First-principles data

Formula & Space group & Functional & Remark & Formation energy [eV/atom] \\
\hline
NaLi2LaSb2 & P-3m1 & rSCAN & - & -1.00 \\
K2ZrTaO6 & Fm-3m & r2SCAN meta-GGA & - & -2.80 \\
AuZn2Ga & P4/mmm & PET-MAD-S 1.6 (machine-learned potential) & - & -0.09 \\
ordered ZrTa0.5Nb0.5O4F & P2 & DFT-LDA & doubtful: it includes the strain energy of another functional's geometry & -3.48 \\
Ba2SrCu6Ga3 & C2/m & r2SCAN meta-GGA & - & -0.25 \\
Li2MgSnS4 & P2/m & DFT (PBEsol) & - & -1.08 \\
ZrAg2In & F-43m & rMS-RPBEl & - & -0.14 \\
Y3AgAuIn & I4/mmm & DFT (PBEsol) & - & -0.60 \\
In5Ga2P5As2 & R3m & DFT (PBEsol) & - & -0.23 \\
ZrW2Mo5 & I4/mmm & HSE06 hybrid DFT & - & 0.01 \\
HfVCSi & Pmn21 & PET-MAD-S 1.6 (machine-learned potential) & - & -0.48 \\
Zr3Ru2NiGa3 & P-62m & BEEF-vdW & - & -0.61 \\
Ti2W3C2N3 & P3m1 & DFT (PBEsol) & - & -0.74 \\
lanthanum aluminum germanide (LaAlGe) & P-6m2 & r2SCAN meta-GGA & - & -0.79 \\
Ti3NbPd8 & Immm & DFT (PBEsol) & - & -0.59 \\
Ta2CrCo & Fm-3m & GAM & - & 0.00 \\